- orthorhombic AgAuSn₈ in C222, No. 21: PBEsol (remark: doubtful: the cell and its end members may not have kept one structure) ΔH_mix relative to AuSn₄ (Ccce) and AgSn₄ (Ccce) 0.349 meV per atom